[RPBE on rescaled rev-vdW-DF2 geometries] P in place of one Al atom 2.4 Å below the Al(111) surface (remark: the same calculation in rev-vdW-DF2 missed its lab check on pure metals): substitution energy (P taken from gaseous PH3 minus 3/2 H2, Al returned to solid Al) = 0.62 eV, segregation energy (from the like site 4.7 Å deep, negative if this site is favored) = -0.01 eV
[HSE06-D3(BJ)//r²SCAN+rVV10] amorphous Si₃N₄ film surface with NH₂ and NH site densities of 4.3 and 4.3 nm⁻², respectively, inhibitor layer of trichloro(propyl)silane (bound by Si(nPr)Cl3 + H* → SiC3H7Cl2* + HCl), surface cell area 1.16 nm² (remark: r2SCAN+rVV10 missed its lab check on layers' densities and losses; one patch of a glass that a learned potential made; sensitive to the site; the slab has a lower form): reaction energy per added molecule (from 0 to 0.9 per nm²) = -0.77 eV, reaction energy per added molecule (from 0.9 to 1.7 per nm²) = -0.44 eV, reaction energy per added molecule (from 1.7 to 2.6 per nm²) = -0.11 eV, reaction energy per added molecule (from 2.6 to 3.4 per nm²) = 0.55 eV